{"compound": "SiC", "space_group": "R3m", "system": "Al substituting for Si, under -1% of biaxial strain in the (111) plane, 1 in 16", "method": "PBEsol+D3(BJ)", "remark": "doubtful: it includes the strain energy of another functional's geometry", "substitution energy [eV]": 1.9}
{"compound": "Sn3GeO8", "space_group": "#47", "system": "substitutional Bi on the Sn site (Bi_Sn) (site 1 of 3), 1 out of 6", "method": "PET-MAD-S 1.6 (machine-learned potential)", "substitution energy [eV]": 3.3}
{"compound": "C15 ZrZn2", "system": "substitutional Ta on the Zr site (Ta_Zr), 1 out of 8", "method": "PBE", "substitution energy [eV]": 0.8}
{"compound": "HfSnSSe3", "space_group": "#156", "system": "substitutional Cl on the S site (Cl_S), 1 out of 4", "method": "LDA", "remark": "doubtful: it includes the strain energy of another functional's geometry", "substitution energy [eV]": -0.6}
{"compound": "SrPd2As2", "space_group": "#10", "system": "substitutional Zn on the Pd site (Zn_Pd), 1 out of 12", "method": "PET-OMAD-S (machine-learned potential)", "substitution energy [eV]": 0.5}
{"compound": "CuPt-ordered InAlP2", "space_group": "R3m", "system": "Sn substituting for In, 1 in 7", "method": "LDA", "remark": "doubtful: it includes the strain energy of another functional's geometry", "substitution energy [eV]": 1.2}
{"compound": "Y4As2S3", "space_group": "#187", "system": "substitutional La on the Y site (La_Y) (10-fold site), 1 out of 12", "method": "PBEsol", "substitution energy [eV]": 0.0}
{"compound": "GeSi3", "space_group": "#25", "system": "substitutional In on the Si site (In_Si) (site 2 of 3), +1% biaxial strain in the (100) plane (cubic {110}), 1 in 24 substituted", "method": "PBE", "remark": "doubtful", "substitution energy [eV]": 1.3}
{"compound": "ScInN2", "space_group": "#166", "system": "substitutional Zr on the In site (Zr_In), +1.6% biaxial strain in the (0001) plane (cubic {111}), 1 in 7 substituted", "method": "r2SCAN", "substitution energy [eV]": -3.3}
{"compound": "wurtzite AlN", "space_group": "P63mc", "system": "In substituting for Al, 1 in 18", "method": "revPBE", "remark": "doubtful: it includes the strain energy of another functional's geometry", "substitution energy [eV]": 3.4}
{"compound": "Sn6Ge3Si5", "space_group": "#1", "system": "substitutional Al on the Sn site (Al_Sn) (site 5 of 6), 1 out of 12", "method": "PBEsol", "remark": "doubtful: it includes the strain energy of another functional's geometry", "substitution energy [eV]": 0.2}
{"compound": "HfWO4", "space_group": "#65", "system": "substitutional vanadium on the W site, 1 out of 4", "method": "PBE", "remark": "doubtful: it includes the strain energy of another functional's geometry", "substitution energy [eV]": -2.5}